With r2SCAN ΔSCF, we obtain for an O atom (neighbours Ga at 1.82 Å (which has 4 O), Ga at 1.82 Å (4 O), In at 2.21 Å (6 O); 2.55 Å from the defect) at an O vacancy holding one H (charge +1; as H on metal; the missing O was bonded to 1 Ga and 2 Zn; nearest metals Zn at 1.7 Å, Zn at 1.8 Å, Ga at 2.6 Å, Zn at 3.1 Å and Ga at 3.2 Å) in amorphous In-Ga-Zn oxide (In:Ga:Zn = 1:1:2) (remark: not checked against measurements; a learned potential made the glass; without the cell's charged background, about 0.2 eV higher per unit of positive charge) an O 1s core-level binding energy shift relative to the O average in the defect-free film of 0.23 eV.